Calculated properties

compound, case, theory, remark, result
clean TiN (100) facet, "tricarbonyl(trimethylenemethane)ruthenium adsorbed on a full inhibitor layer of dichlorodimethylsilane (bound by SiMe2Cl2 → SiC2H6Cl* + Cl*; 1.7 per nm²), less one molecule per cell,, surface cell area 1.78 nm²", rev-vdW-DF2//r2SCAN+rVV10, not checked against measurements; its electronic state is in doubt, molecular adsorption energy (negative if bound) -0.90 eV
bare Ru(0001), "reaction Ru(tmm)(CO)3 → Ru(tmm)(CO)2* + CO* (Ru(tmm)(CO)3 = tricarbonyl(trimethylenemethane)ruthenium) at a full inhibitor layer of (3-aminopropyl)triethoxysilane (bound by APTES → SiC9H22NO3* + ½ H2; 1.3 per nm²), less one molecule per cell,, 1.57 nm² cell, gas at 10 Pa", transition-state theory on r2SCAN+rVV10, "not checked against measurements; from a constrained structure, not a true saddle; with estimated vibrations", "log k_b (base 10, backward reaction, s⁻¹) at 250 °C 11.4; log10 of the reaction probability at 250 °C 0.0"
bare Mo(110) surface, "reaction MoF6 → MoF4* + F* + F* at a full inhibitor layer of butanal (bound by butanal → C4H7O* + ½ H2; 5.9 per nm²), surface cell area 1.54 nm²", optB88-vdW//r2SCAN+rVV10, "not checked against measurements; the inhibitors move aside, over an unknown barrier; the top may be a constrained point on the way into the layer", ΔE_TS (vs. separated reactants) 0.36 eV
"Si-OH/Ge-H-terminated Si0.5Ge0.5(100), every dimer having OH on its Si and H on its Ge, on alternate sides of the row", "reaction Ge-H* + Ru(tmm)(CO)3 → Ge-Ru(CO)3(tmm·H)* (Ru(tmm)(CO)3 = tricarbonyl(trimethylenemethane)ruthenium) at a full inhibitor layer of (dimethylamino)trimethylsilane (bound by SiMe3(NMe2) + H* → SiC3H9* + C2H7N; 3.3 per nm²), less one molecule per cell,, in-plane cell area 1.22 nm², pressure of the gas 10 Pa", transition-state theory on r2SCAN+rVV10, "not checked against measurements; from a constrained structure, not a true saddle; one random arrangement of the alloy; the product can fall back, so it assumes a further step that takes 1 s; with estimated vibrations", "log10 of the net turnover frequency in s⁻¹ at 150 °C, neglecting competing reactions -25.3; log10 of the net turnover frequency in s⁻¹ at 250 °C, neglecting competing reactions -23.2; log10 of the net turnover frequency in s⁻¹ at 350 °C, neglecting competing reactions -21.8"
amorphous InGaZnO4 with 6.9 OH/nm², "tricarbonyl(2,3-dimethylbutadiene)ruthenium adsorbed, in-plane cell area 1.16 nm², pressure of the gas 10 Pa", transition-state theory on rev-vdW-DF2//r2SCAN+rVV10, not checked against measurements; one patch of a glass that a learned potential made; the slab has a lower form, "log10(θ) at adsorption-desorption equilibrium for the intact molecule, 250 °C, reactions ignored -7.9"
amorphous HfO2 with 6.7 OH/nm², "reaction O-H* + InCp → O-In* + CpH (InCp = (cyclopentadienyl)indium) at a full inhibitor layer of (dimethylamino)trimethylsilane (bound by SiMe3(NMe2) + H* → SiC3H9* + C2H7N; 2.5 per nm²), less one molecule per cell,, in-plane cell area 1.19 nm², pressure of the gas 10 Pa", transition-state theory on ωB97M-V//r2SCAN+rVV10, not checked against measurements; one patch of a glass that a learned potential made; with estimated vibrations, "Arrhenius activation energy of the reaction from the adsorbed state at 250 °C 0.93 eV; log10[k(250 °C)/s⁻¹] for the adsorbed precursor state reacting 3.7; log k_b (base 10, backward reaction, s⁻¹) at 250 °C 5.4; activation energy from the local Arrhenius slope for gaseous product desorption at 250 °C 0.44 eV; lg(k_des/s⁻¹) for gaseous product desorption, T = 250 °C 11.8; log10 of the reaction probability at 250 °C -5.3"
(2×1) oxygen-covered W(110) surface (½ ML in threefold sites), "reaction HfCl4 → HfCl3* + Cl* at a full inhibitor layer of aniline (bound by aniline → C6H6N* + ½ H2; 3.5 per nm²), surface cell area 1.70 nm²", r2SCAN+rVV10, not checked against measurements; the top may be a constrained point on the way into the layer, ΔE_TS (vs. separated reactants) 0.91 eV; activation barrier relative to the adsorbed state 1.36 eV
bare Cu(111) surface, "reaction Cu(dmap)2 → C10H23CuN2O2* + H* (by C-H scission; Cu(dmap)2 = bis(1-dimethylamino-2-propoxo)copper), surface cell area 1.48 nm²", r2SCAN+rVV10, "this method missed its lab check on barriers; a lower, reacted state exists", activation barrier relative to the adsorbed state 1.06 eV
amorphous SiO2 with 4.1 OH/nm², "reaction O-[C5H10F3Si]* + MoCl5 → O-MoCl4* + [C5H10F3Si]Cl at a full inhibitor layer of (dimethylamino)dimethyl(3,3,3-trifluoropropyl)silane (bound by SiMe2(C2H4CF3)(NMe2) + H* → SiC5H10F3* + C2H7N; 2.1 per nm²), surface cell area 1.45 nm²", HSE06-D3(BJ)//r2SCAN+rVV10, not checked against measurements; one patch of a glass that a learned potential made; the slab has a lower form, "ΔE_TS (vs. separated reactants) 1.62 eV; activation barrier relative to the adsorbed state 2.31 eV; ΔE, separated reactants → adsorbed products 0.11 eV; reaction energy between isolated reactants and isolated products 0.15 eV"
clean NiAl (110) facet, "reaction MoOCl4 → MoOCl3* + Cl*, in-plane cell area 0.92 nm², pressure of the gas 10 Pa", transition-state theory on rev-vdW-DF2//r2SCAN+rVV10, "this method missed its lab check on sticking probabilities; the product can fall back, so it assumes a further step that takes 1 s", "log10 of the net turnover frequency in s⁻¹ at 150 °C, neglecting competing reactions 2.8; log10 of the net turnover frequency in s⁻¹ at 250 °C, neglecting competing reactions 2.2; log10 of the net turnover frequency in s⁻¹ at 350 °C, neglecting competing reactions 1.8; log10 of the net turnover frequency in s⁻¹ at 450 °C, neglecting competing reactions 1.5"
amorphous Al2O3 with 7.2 OH per nm² after the reaction O-H* + Ru(C6H6)(chd) → O-Ru(C6H6)(chd·H)*, "H2 adsorbed, in-plane cell area 1.11 nm², pressure of the gas 10 Pa", transition-state theory on optB88-vdW//r2SCAN+rVV10, not checked against measurements; one patch of a glass that a learned potential made; the slab has a lower form, "log10(θ) at adsorption-desorption equilibrium for the intact molecule, 250 °C, reactions ignored -7.4"
clean C54-TiSi2(001) surface, "reaction C6H6N* + H2 → aniline + H* at a full inhibitor layer of aniline (bound by aniline → C6H6N* + H*; 4.5 per nm²), in-plane cell area 1.57 nm², pressure of the gas 10 Pa", transition-state theory on rev-vdW-DF2//r2SCAN+rVV10, r2SCAN+rVV10 missed its lab check on layers' densities and losses; the slab has a lower form, Arrhenius activation energy of the reaction from the adsorbed state at 250 °C 0.94 eV; log10[k(250 °C)/s⁻¹] for the adsorbed precursor state reacting 3.3; log10 of the reaction probability at 250 °C -12.0
"Si(100)-(2×1), with one H on each dimer atom, carrying the product of Si-H* + Mo(NMe2)4 → Si-Mo(NMe2)3* + HNMe2", "reaction Mo(NMe2)3* + H2 → MoH(NMe2)2* + HNMe2, 1.18 nm² cell", rev-vdW-DF2//r2SCAN+rVV10, not checked against measurements; the precursor's own reaction is doubtful, "ΔE, separated reactants → adsorbed products 0.24 eV; reaction energy between isolated reactants and isolated products 0.83 eV; by-product desorption energy 0.59 eV"
"AlN(0001), with NH2 on three in four of the top Al atoms and NH3 on the rest, carrying the product of N-H* + Ru(acac)2(CO)2 → N-Ru(acac)(CO)2* + Hacac", "reaction Ru(acac)(CO)2* + H2 → RuH(CO)2* + Hacac, 1.00 nm² cell, gas at 10 Pa", transition-state theory on HSE06-D3(BJ)//r2SCAN+rVV10, not checked against measurements; the polar slab has an unscreened field; the precursor's own reaction is doubtful, "activation energy from the local Arrhenius slope for gaseous product desorption at 250 °C 0.68 eV; lg(k_des/s⁻¹) for gaseous product desorption, T = 250 °C 10.3"
clean RuO2 (110) facet, "HfCl4 adsorbed, surface cell area 1.18 nm²", transition-state theory on optB88-vdW//r2SCAN+rVV10, not checked against measurements; its electronic state is in doubt; r2SCAN+rVV10's magnetism here may be an artefact, "Arrhenius parameter E_a of molecular desorption at 250 °C 3.13 eV; 150 °C rate constant for desorption as the intact molecule, as log10(k/s⁻¹) -19.6; 250 °C rate constant for desorption as the intact molecule, as log10(k/s⁻¹) -12.4; 350 °C rate constant for desorption as the intact molecule, as log10(k/s⁻¹) -7.6; 450 °C rate constant for desorption as the intact molecule, as log10(k/s⁻¹) -4.1"
amorphous WO3 with 4.1 OH per nm² (a model of tungsten's native oxide), "tricarbonyl(1,3-cyclohexadiene)ruthenium adsorbed, 1.46 nm² cell, gas at 10 Pa", transition-state theory on rev-vdW-DF2//r2SCAN+rVV10, not checked against measurements; one patch of a glass that a learned potential made, "log10(θ) at adsorption-desorption equilibrium for the intact molecule, 250 °C, reactions ignored -8.7"
"amorphous Si2N2O (1.7 NH2/nm², 3.4 OH/nm², 3.4 NH/nm²)", "tetrakis(dimethylamido)hafnium adsorbed on a full inhibitor layer of (dimethylamino)trimethylsilane (bound by SiMe3(NMe2) + H* → SiC3H9* + C2H7N; 2.5 per nm²), less one molecule per cell,, surface cell area 1.18 nm²", rev-vdW-DF2//r2SCAN+rVV10, not checked against measurements; one patch of a glass that a learned potential made; the slab has a lower form, molecular adsorption energy (negative if bound) -0.75 eV
a-Si3N4 slab terminated by NH2 (4.3 nm⁻²) and NH (4.3 nm⁻²), "dicobalt hexacarbonyl tert-butylacetylene adsorbed, surface cell area 1.16 nm²", transition-state theory on optB88-vdW//r2SCAN+rVV10, "not checked against measurements; a lower, reacted state exists; one patch of a glass that a learned potential made; the slab has a lower form", "Arrhenius parameter E_a of molecular desorption at 250 °C 1.04 eV; 150 °C rate constant for desorption as the intact molecule, as log10(k/s⁻¹) 6.4; 250 °C rate constant for desorption as the intact molecule, as log10(k/s⁻¹) 8.8; 350 °C rate constant for desorption as the intact molecule, as log10(k/s⁻¹) 10.4; 450 °C rate constant for desorption as the intact molecule, as log10(k/s⁻¹) 11.5"
amorphous Ta2O5 (4.7 OH per nm²) after chemisorption of (ethylcyclopentadienyl)(dimethylpentadienyl)ruthenium as O-Ru(EtCp)* at O-H* sites with release of Hdmpd, "reaction Ru(EtCp)* + H2 → RuH* + EtCpH, surface cell area 1.27 nm²", optB88-vdW//r2SCAN+rVV10, not checked against measurements; a structure isn't fully relaxed; one patch of a glass that a learned potential made; the precursor's own reaction is doubtful; the slab has a lower form, reaction energy between isolated reactants and isolated products 4.05 eV